HSE06-D3(BJ)//r²SCAN+rVV10 predicts that the reaction H2O(g) + Cl* → OH* + HCl(g) (exchange with a surface group; the molecule's H atom bonds to the surface group's Cl atom, and the rest of the molecule stays on the surface) at a surface In atom on otherwise H-covered InN(0001) (H on three top atoms in four, a neighbouring In bears H, 1.30 nm² cell) (remark: not checked against measurements; no saddle was found) has an activation energy from the adsorbed state of 2.18 eV. harmonic transition-state theory on rev-vdW-DF2 gives the step 1,3-cyclohexadiene* → cyclo[CH<sub>2</sub>CHCHCHCHCH]* + H* on Ir(111) bearing a precoverage of 6.8 Cl atoms per nm² (1.03 nm² cell, chd: 1,3-cyclohexadiene) (remark: this method missed its lab check on clean surfaces' barriers; the barrier may be too high, as the path starts above the reactants' lowest state; the layer rearranges into a higher form than its reference, and a lower one may exist; may be too fast, as any rise to the separated fragments isn't counted) a base-10 logarithm of the forward reaction rate constant in s⁻¹ at 200 °C of 7.5, a base-10 logarithm of the forward reaction rate constant in s⁻¹ at 300 °C of 8.5 and a base-10 logarithm of the forward reaction rate constant in s⁻¹ at 400 °C of 9.2. G₀W₀@r²SCAN + r²SCAN relaxation energies gives Se on F's site in CaF2 [Fm-3m] (remark: an unsure finite-size correction; a charge may not be stable; the host's gap may be too narrow; not converged with the cell's size; not checked against measurements) an ε(3+/2+) − E<sub>v</sub> of 4.14 eV. r²SCAN-D4/SMD//B3LYP-D4 predicts that HCl attack on a Ge(OH)-OGeOH cluster representing GeO with Ge–O bond rupture in aqueous medium (3 extra explicit H2O, [preassociated etchant] = 1 M, associative mechanism) (remark: this method missed its lab check) has a relative Gibbs energy of intermediate 1 (adduct, 25 °C, separated reactants = 0) of -30.0 kJ/mol, a Gibbs energy ΔG of transition state 2 (transfer of hydrogen) relative to the infinitely separated reactants at 25 °C of -15.5 kJ/mol, a ΔG of the second intermediate vs. separated reactants (adduct, 25 °C) of -21.7 kJ/mol, a Gibbs free energy of TS3 (H transfer) relative to the separated reactants at 25 °C of -15.9 kJ/mol, a relative Gibbs energy of intermediate 3 (adduct, 25 °C, separated reactants = 0) of -21.7 kJ/mol and a Gibbs energy of the fourth transition state relative to the separated reactants (Ge-Cl forms and Ge-O breaks, 25 °C) of -3.1 kJ/mol. PBEsol on r²SCAN geometries predicts that C dopant at an N lattice site, cation-plane coherent TB on (111), in hafnium nitride (HfN) [Fm-3m] (remark: not checked against measurements; the reference site may not be converged) has a segregation energy at the site closest to the fault plane (negative = bound) of 0.103 eV and a segregation energy at the lowest-energy site near the fault (negative = bound) of -0.031 eV. r2SCAN predicts that a Zn atom (bonded to 4 O; 3.38 Å from the defect) at interstitial H (charge -1; as a hydroxyl; nearest metals In at 2.2 Å, In at 2.5 Å, Zn at 2.5 Å, In at 2.9 Å and Zn at 3.2 Å) in a-InZnO (In:Zn = 2:1) (remark: such values missed their lab check; a learned potential made the glass; it may ionize in a larger cell; metals trap two of the electrons, and in HSE06 such forms are almost never as stable as charge +1) has a ⁶⁷Zn quadrupole coupling constant (C_Q) of 21.4 MHz and an asymmetry parameter η of the electric field gradient tensor of 0.61. r²SCAN+rVV10 predicts that one Se atom on free-standing monolayer h-BN, four-atom hole around one B (that B and its three neighbours removed) (remark: r2SCAN+rVV10 missed the one such barrier measured; bonds of the sheet break open) has a relative energy ΔE at the permeation TS (vs. free atom) of -3.36 eV and a transmission transition-state energy referenced to the adsorbed atom on the undefected layer of -2.92 eV. r²SCAN+rVV10//rev-vdW-DF2 predicts that the net deposition reaction WBr5 (g) + 5⁄4 N2H4 (g) -> W (s) + 5⁄4 N2 (g) + 5 HBr (g) (remark: this method missed its lab check, putting depositions too far uphill) has a ΔE<sub>elec</sub> of reaction of 0.92 eV, a free energy of reaction, ΔG<sub>r</sub>, at 200 °C and a partial pressure of 1 bar for each gas of -2.28 eV, a free energy of reaction, ΔG<sub>r</sub>, at 300 °C and a partial pressure of 1 bar for each gas of -2.81 eV and a free energy of reaction, ΔG<sub>r</sub>, at 400 °C and a partial pressure of 1 bar for each gas of -3.34 eV. HSE06 gives the C–Si complex (C<sub>B</sub>–Si<sub>B</sub>) in BN [F-43m] (ground-state configuration in each charge state) (remark: the pair may not be bound; not checked against measurements) a hydrostatic strain-induced shift in formation energy for charge state q = +2 at ΔV/V = -1.5%, with E<sub>F</sub> at the valence band maximum of 230 meV, a hydrostatic strain-induced shift in formation energy for charge state q = +2 at ΔV/V = +1.5%, with E<sub>F</sub> at the valence band maximum of -222 meV, a change in defect formation energy at -2% biaxial strain in the (001) plane, most favorable orientation, charge state +2, Fermi level at the VBM of 679 meV, a change in defect formation energy at +2% biaxial strain in the (001) plane, most favorable orientation, charge state +2, Fermi level at the VBM of -116 meV, a formation energy at -1% strain under [110] uniaxial stress relative to the unstrained crystal, charge state +2, energetically most favourable orientation, Fermi level at the valence band maximum of 219 meV and a formation energy at +1% strain under [110] uniaxial stress relative to the unstrained crystal, charge state +2, energetically most favourable orientation, Fermi level at the valence band maximum of -31 meV. r2SCAN gives a Ga atom (bonded to 4 O; 3.73 Å from the defect) at an O vacancy (charge 0; the missing O was bonded to 1 In and 2 Ga; nearest metals Ga at 1.7 Å, Ga at 1.8 Å, In at 2.6 Å, In at 3.2 Å and Zn at 3.5 Å) in amorphous multicomponent oxide with In, Ga and Zn cations in a mole ratio of 2:3:1 (remark: such values missed their lab check; a learned potential made the glass) a ⁷¹Ga QCC (C_Q) of 16.0 MHz and an asymmetry parameter η of the electric field gradient tensor of 0.50. ωB97X-D3(BJ) gives gaseous Sc(NMe2)3⁻ (doublet, anion of: tris(dimethylamido)scandium) a zero point energy (ZPE) of 6.584 eV. RPBE on r²SCAN geometries predicts that V solute in intermetallic TiAl<sub>3</sub> [I4/mmm] (element-rich limits at μ<sub>i</sub> = μ<sub>i</sub>(pure element) or where a vacancy formation energy reaches zero, other compounds neglected) (remark: the same calculation in r2SCAN missed its lab check; this route is in doubt) has an equilibrium activation energy for diffusion by the Al vacancy mechanism, relative to its most stable site (Ti-rich limit) of 2.73 eV and an Al-rich equilibrium activation enthalpy of diffusion via V_Al, with its most stable site as the zero of energy of 5.10 eV.